Within a mean-field microkinetic model on RPBE//rev-vdW-DF2 (worse than guessing on published processes), thermal ALD of Rh on Rh(111) from Rh(MeCp)(chd), then chd (doses: 10 Pa for 2 s then 100 Pa for 10 s, with 5 s purges, chd: 1,3-cyclohexadiene) (remark: this model missed its lab check; the model has no sink for the precursor's carbon, so any that stays limits growth; no growth of Rh; that may be false, as this functional puts deposition too far uphill) is found to have a net Rh atom uptake per ALD cycle at 100 °C of 0.00 atoms/nm², a net Rh atom uptake per ALD cycle at 200 °C of 0.00 atoms/nm², a net Rh atom uptake per ALD cycle at 300 °C of 0.00 atoms/nm² and a net Rh atom uptake per ALD cycle at 400 °C of 0.00 atoms/nm².